At the HSE06 level, Li4FeSbTe2O12 [P1] shows a theoretical band gap of 3.39 eV.
According to r²SCAN, NiMg4La [P-62m] (remark: the magnetic order is undecided) has a largest atomic magnetic moment of 0.26 μ_B, a volume magnetization μ0M of 0.05 T, an absolute value of the spin polarization at EF of 4 % and a lowest energy among non-FM spin configurations, referenced to FM of 2 meV per magnetic atom.
According to r2SCAN+rVV10, SnSeS [P2_1/c] has a shear modulus μ of 8 GPa and a modulus of elasticity of 20 GPa.
According to Boltzmann equation in r2SCAN, Mg2BaSb2O8 [R-3] has a fractional contribution of intermode tunnelling to κph at room temperature from the phonon Boltzmann equation in r2SCAN of 37.35 %, a lattice thermal conductivity anisotropy ratio κ_max/κ_min at room temperature (BTE, r2SCAN) of 1.52, a r2SCAN BTE phonon thermal conductivity κph in the direction of poorest heat conduction at room temperature of 0.93 W/m-K, a mean fractional phonon linewidth at room temperature from r²SCAN Boltzmann transport calculations of 7.52 % and a Tr(κL)/3 (r2SCAN, T = 300 K) of 1.25 W/m-K.
At the r²SCAN level, a (10-11) slab of Ru6HfP4 [P-6m2] shows a specific surface energy of 2.17 J/m^2.
According to r²SCAN, In2Fe3Tm12 [I4/mmm] has a mass per unit volume of 9.29 g/cm³, an energy above the lowest-energy combination of other phases of 7 meV/atom and a N(EF) of 0.45 per eV per atom.
According to Boltzmann equation in r2SCAN, Zn2NBr [Pna2_1] has a mean fractional phonon linewidth at room temperature from r²SCAN Boltzmann transport calculations of 9.90 %.
At the LDA level, LiTi3Te6 [P-31m] shows a volume per atom of 23.9 A^3/atom.
At the DD-r2SCANH with spin-orbit coupling level, As4O5Cl2 [P21/c] shows a theoretical band gap of 5.59 eV.
According to r²SCAN, InPt2Se3 [P-3m1] has a shear modulus μ of 27 GPa and a modulus of elasticity of 70 GPa.
At the HSE06 with spin-orbit coupling where it matters, averaged at 300 K, over all directions level, half-Heusler TiNiSn [F-43m] (carriers: holes) shows an average effective mass of holes with the HSE06 hybrid functional of 1.27 mₑ.
At the r²SCAN level, a (11-1) slab of GaMgF5 [C2/c] shows a specific surface energy of 0.66 J/m^2.